Simulation summary

r²SCAN+rVV10 with HSE06 band edges predicts that I-42d AgGaS2(101) on Pm-3m PbTiO3(110) has a valence band step from PbTiO₃ to AgGaS₂ of 0.543 eV and a conduction band step from PbTiO₃ to AgGaS₂ of 0.107 eV. Measurements on Ag on GaP find a Schottky barrier for electrons of 1.2 eV (300 K, n-type, highest reported value). r²SCAN+rVV10 with HSE06 band edges predicts that the Ag(111)/GaP(110) contact, coincidence cell 3 (remark: this method failed a lab check: a barrier's change between two metals on one substrate) has an n-SBH of 1.35 eV and a p-SBH of 0.858 eV. r²SCAN+rVV10 with HSE06 band edges gives Pm-3m HoMg(100) on I-42d AgAlTe2(101) (remark: this method failed a lab check: a barrier's change between two metals on one substrate; 4f levels left out) an n-SBH of 0.483 eV and a p-SBH of 1.48 eV. r²SCAN+rVV10 predicts that GdTaO₄(001) deposited on Cu₂ZnSnS₄(100) has a separation work of 0.917 J/m2, a shortest distance across the interface of 1.94 angstrom and an interface dipole potential of 0.395 eV. r²SCAN+rVV10 gives AuSn₄(010) deposited on Au(100) a separation work of 1.61 J/m2, a shortest distance across the interface of 2.88 angstrom and a contact potential of -0.838 eV. r²SCAN+rVV10 gives P63/mmc Ti2AlN(0001) on Fddd Ag2SeO4(001) (remark: this method failed a lab check: work of separation) a separation work of 6.10 J/m2. r²SCAN with HSE06 band edges gives amorphous ZrO₂ covered by Sn (remark: a learned potential made the glass; doubtful) a p-SBH of 3.78 eV. r²SCAN+rVV10 predicts that KCuO₂(110) deposited on GaAs(110) has a separation work of 0.446 J/m2, a shortest distance across the interface of 1.95 angstrom and an interface dipole potential of -1.73 eV. In the lab, Ga on GaAs shows a Schottky barrier for electrons of 0.59 eV (film, 1e+16 carriers per cm³, MOCVD-grown GaAs, metal deposited in UHV, I-V) and a Schottky barrier for holes of 0.56 eV (single crystal, (110) face, in situ cleaved, p-type, UPS). r²SCAN with HSE06 band edges predicts that a Ga/GaAs(001) Schottky junction (remark: this method failed a lab check: a barrier's change between two contacts on one III–V crystal; this method failed a lab check: a barrier's change between two nitrides or other such compounds on Si or Ge) has an n-SBH of 0.782 eV and a p-SBH of 0.444 eV. r²SCAN+rVV10 with HSE06 band edges gives Fm-3m HfN(100) on P63/mmc BaNiO3(10-10) (remark: this method failed a lab check: a barrier's change between two metals on one substrate) an n-SBH of 0.532 eV and a p-SBH of 2.66 eV. r²SCAN+rVV10 predicts that Ag(111) deposited on hexagonal CuAlO₂(10-10), coincidence cell 3 has a shortest distance across the interface of 2.46 angstrom and an interface dipole potential of 0.582 eV. r²SCAN+rVV10 with HSE06 band edges predicts that the NdOBr(001)/Ta₃N₅(001) interface (remark: 4f levels left out) has a valence band step from Ta₃N₅ to NdOBr of -2.86 eV and a conduction band step from Ta₃N₅ to NdOBr of 0.400 eV.